First-principles data

formula & symmetry & functional & density of states within about 0.4 eV of the Fermi level [states/eV per atom] \\
\hline
MoTaC2 & P-6m2 & DFT (r2SCAN) & 0.497 \\
iridium (Ir) & - & DFT-LDA & 0.943 \\